With an optimally tuned hybrid (PBE-based), we obtain for NbAu₂CuTe₄ (space group P4̄2m) a tuned share of exact exchange at short range of 22.3 % and a spread of the Wannier function that it's tuned on of 3.35 Å².
Calculations on Sb₃AsS₆ (space group Pmc2₁) with r²SCAN+rVV10 yield a net moment of 0.00 μB/atom.
Calculations on In₂Pt (space group Fm3̄m) with the relaxation of a second structure type (r²SCAN) yield a theoretical change of the functional's gap to the rutile form of 0.00 eV and a change of volume to the rutile form of 17.8 %.
Calculations on HgAl2O(BO3)2 (space group R32) with r2SCAN yield a shear modulus of 33 GPa and a Young's modulus of 91 GPa.